- BaIr2Zn2 intermetallic in I4/mmm: r²SCAN average QTAIM charge of Ba 1.28 e, average QTAIM charge of Ir -0.96 e, average QTAIM charge of Zn 0.32 e
- NiAsP in Pmn21: r²SCAN principal component of the electric field gradient at the nickel site 0.92 ×10²¹ V/m², asymmetry parameter of the electric field gradient at Ni 0.02, unsigned quadrupole coupling constant (QCC) of Ni 3.61 MHz, Ni NQR frequency ν_NQR (highest line) 1.81 MHz, principal component of the electric field gradient at the arsenic site 5.59 ×10²¹ V/m², asymmetry parameter of the electric field gradient at As 0.04
- LaCuZnP2 (lanthanum copper zinc phosphide) in P3m1: HSE computed minimum direct band gap 1.34 eV, computed band gap including spin-orbit coupling 0.48 eV
- RbAg(SeO4)2 in C2/m: r²SCAN mh* along b 1.6 m0, hole effective mass at 11 degrees from the direction perpendicular to the bc plane 32 m0
- MgTiF6 in R-3: r²SCAN electron effective mass in the ab plane 31 m0, electron effective mass along c 23 m0
- Cs2SiSe4 in C2/m: r2SCAN+rVV10 energy offset between the first and second valence bands 0.05 eV
- Sr2ScRhO5 in Cmc21: r2SCAN shifted to the HSE06 gap index of refraction for a-polarized light (589 nm) 2.35, n (E ∥ b, λ = 589 nm) 2.18, index of refraction for c-polarized light (589 nm) 2.10
- Mn5Co3 intermetallic in Cmmm: r²SCAN ħω_p 2.54 eV, RMS Fermi velocity 3.50 ×10⁵ m/s, λ × ρ0 28.8 ×10⁻¹⁶ Ω m², ωp,min 2.41 eV, Drude plasma energy (maximum over directions) 2.73 eV, product of bulk resistivity and mean free path (ρ0λ) along the optimal axis 26.1 ×10⁻¹⁶ Ω m²
- CeRuGeSi in P21/m: r²SCAN formation energy from the elements -0.88 eV atom⁻¹
- Y2Mg3Cu in R-3m: r²SCAN formation energy from the elements -0.08 eV atom⁻¹
- C14H15NOS in Pc: HSE computed bandgap energy 4.49 eV
- MgCrSi2O6 in C2/c: r2SCAN+U bulk modulus 110 GPa [experiment: bulk modulus 133 GPa (clinopyroxene HP-C2/c, high-pressure phase)]
- Sc2ZrP (scandium zirconium phosphide) in Cmcm: r²SCAN volume per atom 20.0 Å³/atom
- Mg3GaBi2 intermetallic in C2/m: r2SCAN+rVV10 centroid of the occupied Bi 6p PDOS (EF = 0) -2.58 eV
- Zr2CuIn intermetallic in P4/mmm: r²SCAN principal component of the electric field gradient at the zirconium site 1.96 ×10²¹ V/m², asymmetry parameter of the electric field gradient at Zr 0.00, unsigned quadrupole coupling constant (QCC) of Zr 8.34 MHz, Zr NQR frequency ν_NQR (highest line) 2.50 MHz, principal component of the electric field gradient at the copper site -0.04 ×10²¹ V/m², principal component of the electric field gradient at the indium site -11.2 ×10²¹ V/m²
- Ta4Cu2N (tantalum copper nitride) in Fd-3m: r²SCAN density of states at the Fermi level with spin-orbit coupling 0.48 per eV per atom, cohesive energy per atom with spin-orbit coupling (SOC) 6.59 eV atom⁻¹